DFT results

SOGGA gives La₂PdAs (Cmcm, #63) an average DOS within approximately ±0.4 eV of the Fermi level of 0.598 states/eV per atom.